According to r²SCAN+rVV10 with HSE06 band edges, PbO on Cu2WS4 has a conduction band offset (PbO relative to Cu2WS4) of 1.82 eV.
According to r²SCAN+rVV10 with HSE06 band edges, a bilayer with PdS2 on top of SnSe has a conduction band offset (PdS2 relative to SnSe) of -0.647 eV.
At the r²SCAN+rVV10 with HSE06 band edges level, WSeS on Bi2Se3 shows a conduction band offset (WSeS relative to Bi2Se3) of 1.38 eV.
At the r²SCAN+rVV10 with HSE06 band edges level, a bilayer with MoTeS on top of PtTeS shows a conduction band offset (MoTeS relative to PtTeS) of 0.432 eV.
At the r²SCAN+rVV10 with HSE06 band edges level, a bilayer with GeS on top of Bi2Te2Se shows a conduction band offset (GeS relative to Bi2Te2Se) of 1.85 eV.
At the r²SCAN+rVV10 with HSE06 band edges level, a bilayer with WSi2N4 on top of ZrNBr shows a conduction band offset (WSi2N4 relative to ZrNBr) of 1.49 eV.
According to r²SCAN+rVV10 with HSE06 band edges, a bilayer with BiITe on top of PtSSe has a conduction band offset (BiITe relative to PtSSe) of -0.760 eV.
At the r²SCAN+rVV10 with HSE06 band edges level, a bilayer with HfS2 on top of PtS2 shows a conduction band offset (HfS2 relative to PtS2) of -0.580 eV.
According to r²SCAN+rVV10 with HSE06 band edges, a bilayer with Ca(OH)2 on top of PtSe2 has a conduction band offset (Ca(OH)2 relative to PtSe2) of 3.03 eV.
At the r²SCAN+rVV10 with HSE06 band edges level, a bilayer with YOBr on top of SnSe2 shows a conduction band offset (YOBr relative to SnSe2) of 2.90 eV.
At the r²SCAN+rVV10 with HSE06 band edges level, a bilayer with HfSSe on top of Mo0.75W0.25Se2 shows a conduction band offset (HfSSe relative to Mo0.75W0.25Se2) of -1.00 eV.
At the r²SCAN+rVV10 with HSE06 band edges level, a bilayer with Sb2Te2Se on top of GeI2 shows a conduction band offset (Sb2Te2Se relative to GeI2) of -0.831 eV.
According to r²SCAN+rVV10 with HSE06 band edges, a bilayer with PtTeSe on top of SnSe2 has a conduction band offset (PtTeSe relative to SnSe2) of 0.560 eV.
According to r²SCAN+rVV10 with HSE06 band edges, a bilayer with LaOBr on top of GeH has a conduction band offset (LaOBr relative to GeH) of 0.807 eV.
At the r²SCAN+rVV10 with HSE06 band edges level, BiOCl on HfS3 shows a conduction band offset (BiOCl relative to HfS3) of -0.0559 eV.
At the r²SCAN+rVV10 with HSE06 band edges level, a bilayer with SnO on top of Mo0.5W0.5Se2 shows a conduction band offset (SnO relative to Mo0.5W0.5Se2) of 1.47 eV.
At the r²SCAN+rVV10 with HSE06 band edges level, HfSSe on Mo0.75W0.25Te2 shows a conduction band offset (HfSSe relative to Mo0.75W0.25Te2) of -1.02 eV.
According to r²SCAN+rVV10 with HSE06 band edges, a bilayer with SbI3 on top of In2Se3-tet has a conduction band offset (SbI3 relative to In2Se3-tet) of -0.0341 eV.
At the r²SCAN+rVV10 with HSE06 band edges level, a bilayer with WSeTe on top of MoTeSe shows a conduction band offset (WSeTe relative to MoTeSe) of 0.914 eV.
According to r²SCAN+rVV10 with HSE06 band edges, a bilayer with GaSe on top of phosphorene has a conduction band offset (GaSe relative to phosphorene) of 0.441 eV.
According to r²SCAN+rVV10 with HSE06 band edges, a bilayer with SnSe2 on top of SnSb2Te4 (remark: unreliable, as it has next to no gap) has a conduction band offset (SnSe2 relative to SnSb2Te4) of -0.454 eV.
At the r²SCAN+rVV10 with HSE06 band edges level, PbI2 on PtSeS shows a conduction band offset (PbI2 relative to PtSeS) of 0.333 eV.
According to r²SCAN+rVV10 with HSE06 band edges, CH on SiH has a conduction band offset (CH relative to SiH) of 1.61 eV.
According to r²SCAN+rVV10 with HSE06 band edges, a bilayer with LaOI on top of SnS has a conduction band offset (LaOI relative to SnS) of 0.413 eV.
According to r²SCAN+rVV10 with HSE06 band edges, a bilayer with CaFI on top of TiNBr has a conduction band offset (CaFI relative to TiNBr) of 3.59 eV.
At the r²SCAN+rVV10 with HSE06 band edges level, a bilayer with phosphorene on top of PtSe2 shows a conduction band offset (phosphorene relative to PtSe2) of 0.229 eV.
At the r²SCAN+rVV10 with HSE06 band edges level, a bilayer with MoSTe on top of WTeS shows a conduction band offset (MoSTe relative to WTeS) of 1.03 eV.
According to r²SCAN+rVV10 with HSE06 band edges, a bilayer with PtS2 on top of Mo0.5W0.5Se2 has a conduction band offset (PtS2 relative to Mo0.5W0.5Se2) of -0.516 eV.
According to r²SCAN+rVV10 with HSE06 band edges, ZrNBr on MoSi2N4 has a conduction band offset (ZrNBr relative to MoSi2N4) of -0.869 eV.
According to r²SCAN+rVV10 with HSE06 band edges, WTeSe on HfSe2 has a conduction band offset (WTeSe relative to HfSe2) of 0.815 eV.
According to r²SCAN+rVV10 with HSE06 band edges, CdBr2 on CdPSe3 has a conduction band offset (CdBr2 relative to CdPSe3) of 0.314 eV.
According to r²SCAN+rVV10 with HSE06 band edges, a bilayer with WS2 on top of GeI2 has a conduction band offset (WS2 relative to GeI2) of -0.210 eV.